Within r2SCAN molecular dynamics, the recoil ejection of WCl from the surface of initially clean W(110) with 1.2 Cl atoms added per nm² (WCl incl. shared ligands, outward surface-normal recoil of 11.95 eV (one trajectory), 10 W-W and 2 Cl-W surface bonds, W 1.91 Å below the top atom, 0.85 nm² cell, 0 K) is found to have a WCl center-of-mass kinetic energy along the surface normal at 16.49 fs of 10.61 eV, a WCl center-of-mass kinetic energy along the surface normal at 34.4 fs of 8.72 eV, a WCl center-of-mass kinetic energy along the surface normal at 53.82 fs of 6.80 eV, a WCl center-of-mass kinetic energy along the surface normal at 74.73 fs of 5.07 eV, a WCl center-of-mass kinetic energy along the surface normal at 100.56 fs of 3.45 eV and a WCl center-of-mass kinetic energy along the surface normal at 135.76 fs of 1.94 eV.